Calculations on polar orthorhombic (Pca21) ZrO2 with Y on 12.5% of the cation sites, Ce on 6.25% of the cation sites and compensating vacancies on 3.12% of the O sites (stress-free, one quasi-random Zr26Y4Ce2O62 cell) with r2SCAN+rVV10 (remark: the polar phase is strongly distorted) yield a density of 5.959 g/cm³ and an effective phonon frequency of the polar modes of 267 1/cm.
With r2SCAN+rVV10, we obtain for the etch step (*O)2SiF2 + HF(g) → (*O)SiF3 + *OH (HF breaking the Si-O back bond) on amorphous SiO2 with 4.1 F per nm² (at the Si that starts bonded to F at 1.56, F at 1.58, O at 1.60 and O at 1.61 Å, whose 1.61 Å bond breaks, 1.45 nm² cell) (remark: one edge is a state of the slab's back; one patch of a glass that a learned potential made; one site of one small amorphous model; the surface is metastable, as it has a lower form) a pre-reaction highest occupied energy level of the slab with respect to vacuum of -8.84 eV and a pre-reaction lowest unoccupied energy level of the slab with respect to vacuum of -2.35 eV.